When triclinic ordered YAl0.5In0.5Cl4 (P-1) is calculated with r2SCAN+rVV10, the density is 2.992 g/cm³, the mean distance to the nearest neighbour is 2.684 Å, the lattice constant a is 6.325 Å, the lattice constant b is 7.225 Å, the lattice constant c is 8.040 Å and the mean distance from the Cl site to its 3 nearest neighbours is 2.918 Å.